Simulation summary

[B3LYP-D4/C-PCM] intermediate in the aqueous cleavage of the Ge-H bond of Ge(OH)3-H by HF, 3 further explicit waters, etchant at 1 mol/L, associative path; at this point: adduct: d(Ge–H) for the bond to the leaving group = 1.531 Å, new Ge–F bond length = 1.931 Å, ∠(new bond, bond to LG) = 89 °
[B3LYP-D4/C-PCM] aqueous GeH(GeH3)(OH)-H, before any attack on the bond shown by the dash: d(Ge–H) for the bond to the leaving group = 1.545 Å